Calculated properties

formula & symmetry & case & functional & remark & result \\
\hline
amorphous Ga-Zn-O with Ga:Zn = 2:1 & - & Ga atom (bonded to 4 O; to 5 O without the defect; 2.15 Å from the defect) at interstitial H (charge -1; as a hydroxyl; nearest metals Ga at 2.2 Å, Ga at 2.2 Å, Zn at 2.4 Å, Ga at 2.9 Å and Ga at 3.1 Å) & DFT (r2SCAN) & such values missed their lab check; a learned potential made the glass; metals trap two of the electrons & ⁷¹Ga quadrupole coupling constant (C_Q) -10.0 MHz; quadrupolar asymmetry 0.68 \\
C in an interstitial site at the N-terminated wurtzite-AlN(000-1)/Al3Sc(111) coincidence interface & - & area per solute 1.16 nm², supercell with 4:13 surface cells, rotation angle 13.9°, in-plane strains in AlN of 3.2% and 3.2% & DFT (r2SCAN) & not checked against measurements; an idealized interface, with no sites tried inside the AlN & segregation energy of the most favorable segregation site, with respect to an interstitial site in bulk Al3Sc (negative for binding) -1.31 eV \\
amorphous In-Ga oxide (In:Ga = 2:1) & - & O atom (bonded to 2 In and 2 Ga; 3.95 Å from the defect) at an O vacancy (charge 0; the missing O was bonded to 3 In; nearest metals In at 1.7 Å, In at 2.0 Å, In at 2.2 Å, In at 3.2 Å and In at 3.3 Å) & LAK on r²SCAN geometries & such values missed their lab check; a learned potential made the glass; the sign means little, as η is near 1 & ¹⁷O quadrupolar coupling constant C_Q 2.45 MHz \\
S on C's site near the interface of SiO2 on 4H-SiC(11-20) & - & 2.2 Å into the 4H-SiC from interface 1 & DFT (r2SCAN) & one site in one model; one charge is only metastable; the same calculation in HSE06 missed its lab check & trap energy ET − EV for the 0/-1 transition, with EV of 4H-SiC 3.03 eV \\
one sulfur atom introduced into the amorphous Ru50Ta50 structure & - & in one cell, at the highest saddle of the easiest endless path, with nearby atoms Ru 2.15, Ru 2.21, Ta 2.37, Ru 2.38, Ta 2.52, Ta 2.55, Ta 2.71 Å away & DFT (r2SCAN) & a learned potential made the glass; no mode is imaginary here, as the unstable one also moves the host & lowest of the three S vibrational frequencies with host atoms fixed 287 cm⁻¹; median of the three sulfur vibration frequencies in the frozen-host approximation 340 cm⁻¹; wavenumber of the highest of three localised sulfur modes in a rigid host 502 cm⁻¹ \\
OH-terminated α-cristobalite SiO2(101) with 4.9 single Si-OH groups per nm² & - & band of the C-H stretch of CH2 bonded to C and N (the lower in wavenumber of 2 such; 3 modes per cell) at the reacting site after the step O-H* + Hf(NEt2)4 → O-Hf(NEt2)3* + HNEt2, in-plane cell area of 1.6 nm² & rev-vdW-DF2 & not checked against measurements; the product may have lower forms & infrared intensity per cell for polarization perpendicular to the surface 78 km/mol \\
SiO2 on Si(001) (model 3) & - & Si atom (bonded to 4 Si at 2.39 to 2.56 Å; 1.9 Å from the defect's centre; 3.5 Å into the Si from the interface) at a Si vacancy with added H (charge +1; 3.1 Å into the Si from the interface) in a stack & r²SCAN ΔSCF on HSE06 geometries & atoms' shifts narrowly missed their lab check; one small model of the interface; atoms move off their sites; the frozen core made Si's shifts 12% too large in test molecules & BE(Si 2p) − mean BE(Si 2p inside defect-free Si) 0.38 eV \\
splitting of WO(C2H5)F3* into co-products WOF3* and C2H5* on the (110) face of tungsten & - & - & RPBE//rev-vdW-DF2 & this method puts whole depositions too far uphill & reaction energy with each species adsorbed separately -1.14 eV \\
bond scission in Al(CH3)3* to give Al(CH3)2* and CH3* on the RhAl(110) slab terminated by Al and Rh and precovered with rhodium at 15.8 atoms/nm² & - & in-plane cell area 1.01 nm² & RPBE//rev-vdW-DF2 & a bond is so stretched that an adsorbate may be little more than its pieces; an adsorbed state may be short-lived; it may split as it lands; only an estimate, as no saddle converged; further bonds break past the saddle & activation energy from the adsorbed reactant 0.05 eV \\
reaction TiI4* → TiI3* + I* on Al-terminated Al3Ti(110) precovered with 5.7 C2H5 per nm² & - & in-plane cell area 1.4 nm² & harmonic transition-state theory on rev-vdW-DF2 & this method missed its lab check on clean surfaces' barriers; the saddle has no imaginary mode on a rigid slab; the program warned about an electronic state; the layer rearranges into a higher form than its reference, and a lower one may exist; may be too fast, as any rise to the separated fragments isn't counted & log10(k1/s⁻¹), forward step, T = 200 °C 1.5; log10(k1/s⁻¹), forward step, T = 300 °C 3.4; log10(k1/s⁻¹), forward step, T = 400 °C 4.7; log10 of the reactive uptake coefficient at 300 °C, excluding site blocking by the layer -10.1 \\
bare monoclinic HfO2(-111) & - & band of the rock of CH3 bonded to Si (the 3rd highest in wavenumber of 3 such; one mode per cell) at the reacting site after the step SiMe3(NMe2) → SiMe3* + NMe2*, 1.3 nm² cell & r²SCAN+rVV10 & not checked against measurements; the product may have lower forms & infrared intensity per cell for polarization perpendicular to the surface 0.1 km/mol \\
clean RuO2(110) surface & - & ordered monolayer of the alcohol C8H18O (R-OH → RO* + H*, R = octyl, H* on a surface anion), 3.4 molecules/nm², 2 per cell & BEEF-vdW on rev-vdW-DF2 geometries & not checked against measurements; r2SCAN+rVV10's magnetism here may be an artefact; without spin, though the layer may be magnetic & grafting energy per molecule from the vapour onto the ungrafted surface (favourable when negative) -1.79 eV \\
dipolar dissociation (DD) channel e⁻ + Co(CF3)(CO)4 → [CF3]⁻ + [Co(CO)4]⁺ + e⁻ (gas phase) & - & - & B2GP-PLYP-D3(BJ)//ωB97X-D3(BJ) & not checked against measurements; a ground state's spin is unsure & thermochemical reaction threshold ΔE(0 K) 8.99 eV \\
Mo(110)/wz-Al0.67Sc0.33N(0001)/Mo(110) heterostructure under short-circuit conditions & - & 8 cation planes thick, ordered alloy with zigzag chains of the rarer cation, bcc Mo strained to fit the film, single domain, with Ga in place of all the outermost cations at its top interface, polarized away from the top interface, planes counted from the interface that the polarization points away from & r²SCAN+rVV10 & not checked against measurements; an interface reacted & average cation Bader charge in cation layer 7 2.23 e; average cation Bader charge in cation layer 8 2.04 e \\
bilayer of GaSe-type Ga2SeTe (Te-Ga-Ga-Se from the bottom) on GaSe-type Ga2SeTe (Se-Ga-Ga-Te from the bottom) in AbbA AccA stacking & - & stacking sequence read from the bottom up, capital letters denote anions & DFT (LDA) & not checked against measurements & E_rel vs. AbbA BaaB stacking 77.26 meV per unit cell; vertical distance between the nearest atomic planes of adjacent layers 4.150 Å \\
amorphous In-Ga-O with In:Ga = 1:2 & - & Ga atom (with a share of the trapped electrons; neighbours O at 1.89, 1.93 and 1.96 Å; nearest metal Ga at 2.63 Å; 1.49 Å from the defect) at an O vacancy (charge 0; the missing O was bonded to 3 Ga; nearest metals Ga at 1.5 Å, Ga at 1.5 Å, Ga at 2.4 Å, Ga at 3.0 Å and Ga at 3.0 Å) & r²SCAN ΔSCF & not checked against measurements; a learned potential made the glass & ΔBE(Ga 2p) relative to the Ga mean in the defect-free film 0.15 eV \\
protolytic elimination of HF from RhF6 + CH3CH2OH to form Rh(CH3CH2O)F5 in the gas phase & - & - & PBE0-D3(BJ)//ωB97X-D3(BJ) & the same calculation in ωB97M-V missed its lab check on activation energies & ΔH‡(298 K) from separated reactants on the quartet surface -29.1 kJ/mol \\
the reaction WO2Cl2* → WO2Cl* + Cl* on Si-terminated tetragonal WSi2(112) precovered with 12.1 O per nm² & - & 1.24 nm² cell & harmonic transition-state theory on r²SCAN+rVV10//rev-vdW-DF2 & the same calculation in rev-vdW-DF2 missed its lab check on clean surfaces' barriers; the surface itself rearranges; the layer rearranges into a higher form than its reference, and a lower one may exist; an adsorbed state may be short-lived; it may split as it lands; the saddle has no imaginary mode on a rigid slab; may include a further rebuilding of the surface; may be too fast, as any rise to the separated fragments isn't counted & log10(k1/s⁻¹), forward step, T = 200 °C -1.4; log10(k1/s⁻¹), forward step, T = 300 °C 1.0; log10(k1/s⁻¹), forward step, T = 400 °C 2.6 \\
thermal ALD of Mo2N on Mo/N-terminated β-Mo2N(001) from MoCl4, then (CH3)3CNH2 & - & doses: 10 Pa for 2 s then 100 Pa for 10 s, with 5 s purges & a mean-field microkinetic model on r²SCAN+rVV10//rev-vdW-DF2 (worse than guessing on published processes) & this model missed its lab check; the model lacks some of a nitride's states, so a lack of growth may be false; no growth of Mo2N, with solid MoCl2 favoured; that may be false, as this functional puts deposition too far uphill & net Mo loading per cycle at T = 100 °C 0.00 atoms/nm²; net N loading per cycle at T = 100 °C 0.00 atoms/nm²; net Mo loading per cycle at T = 200 °C 0.00 atoms/nm²; net N loading per cycle at T = 200 °C 0.00 atoms/nm²; net Mo loading per cycle at T = 300 °C 0.00 atoms/nm²; net N loading per cycle at T = 300 °C 0.00 atoms/nm² \\
amorphous InGaZnO4 (cooled at 3 K/ps) & - & O atom (neighbours Ga at 1.90 Å (which has 4 O), Ga at 1.98 Å (5 O), In at 2.20 Å (5 O), In at 2.23 Å (5 O); 2.24 Å from the defect) at an O vacancy (charge +2; the missing O was bonded to 3 In; nearest metals In at 1.9 Å, In at 2.3 Å, In at 2.3 Å, Ga at 3.0 Å and Ga at 3.5 Å), 1 eV broadening, energy scale calibrated to ZnO's measured peak & r²SCAN with half a core hole & such values missed their lab check; a learned potential made the glass & rising-edge energy at 0.25 Mb in the O K-edge absorption spectrum 532.47 eV; E_centroid (O K-edge XAS, 528–548 eV) 538.89 eV; position of the 1st of 2 absorption peaks at the O K edge 535.2 eV; hν at the 2nd of 2 O K-edge absorption maxima 538.1 eV \\
Pt2Si & I4/mmm & freestanding 1.29-nm-thick (001)-oriented thin film, 9 atomic layers thick, Si-terminated top and bottom, current in the [110] direction at 300 K & DFT (r2SCAN) & not checked against measurements & ballistic electrical conductance per unit transverse length 7.22 G₀/nm; ballistic Landauer conductance per cross-sectional area G/A 0.433 ×10¹⁵ S/m²; conductance per unit cross section relative to bulk in the ballistic limit 0.803; electrical conductivity normalized to the bulk value for the same constant relaxation time 0.521 \\
dissociation of adsorbed Co(CO)3(NO) into adsorbed Co(CO)2(NO) and CO on Si-terminated CoSi2(111) with 5.4 preadsorbed I atoms per nm² & - & in-plane cell area 1.12 nm² & optB88-vdW//rev-vdW-DF2 & the same calculation in rev-vdW-DF2 missed its lab check on clean surfaces' barriers; DFT didn't follow the whole path; the clean surface's value is doubtful; it binds differently on the clean surface & change in transition-state energy from the clean surface, with both energies relative to the gas 0.27 eV \\
gas-phase dissociative ionization of Pt(CO)2(py) forming pyridine⁺ and neutral Pt(CO)2 plus 2 e⁻ & - & py: pyridine & r²SCAN-D4//ωB97X-D3(BJ) & not checked against measurements & thermochemical reaction threshold ΔE(0 K) 9.60 eV \\
fourth intermediate in the aqueous cleavage of the Si-O bond of SiF3-OSiH3 (a cluster model of SiO2) by H3PO4 & - & 1 further explicit water, etchant at 1 mol/L, associative path; at this point: adduct & B3LYP-D4/C-PCM & - & Si–O distance to the leaving group 1.934 Å \\